Calculated properties

AgInSn2 intermetallic [P4/mmm], Cd_Ag, 1 of 9 replaced
functional: r2SCAN
⟨d⟩ from the doped site to its 12 NNs: 3.197 Å

Ag9Zn2Ga intermetallic [P4/mmm], In_Zn, 1 of 4 replaced
functional: r2SCAN
⟨d⟩ from the doped site to its 12 NNs: 2.921 Å
change in average atomic volume: 1.960 %

PtNiCu2 intermetallic [I4/mmm], Co_Ni, 1 of 8 replaced
functional: r2SCAN
remark: doubtful: the cells may be in different spin or electronic states, so their differences needn't come from the stated change
⟨d⟩ from the doped site to its 12 NNs: 2.599 Å
change in average atomic volume: 0.558 %

barium iron tin oxide (Ba3FeSn2O9) [P-3m1], Y_Ba (site 2 of 2), 1 of 9 replaced
functional: r2SCAN
remark: doubtful: the result may have an error that comes from the set-up or the analysis
⟨d⟩ from the doped site to its 12 NNs: 2.765 Å

n = 2 Ruddlesden–Popper Sr3Ti2O7, Lu_Sr (12-fold site), 1 of 6 replaced
functional: r2SCAN
remark: doubtful: the result may have an error that comes from the set-up or the analysis
⟨d⟩ from the doped site to its 12 NNs: 2.704 Å

Pd3In intermetallic [Pm-3m], Sb_Pd, 1 of 24 replaced
functional: r2SCAN
⟨d⟩ from the doped site to its 12 NNs: 2.865 Å
change in average atomic volume: 1.360 %

AuAgIn intermetallic [I4mm], Mg_In, with 11.1% magnesium
functional: PBEsol
remark: doubtful: the cells may differ in a second way, such as a distortion that only some of them made, so their differences needn't come from the stated change
⟨d⟩ from the doped site to its 12 NNs: 2.987 Å

TaPt4Zn3 intermetallic [P4/mmm], Ga_Zn (site 2 of 2), with 8.33% gallium
functional: r2SCAN
⟨d⟩ from the doped site to its 12 NNs: 2.737 Å
change in average atomic volume: 0.319 %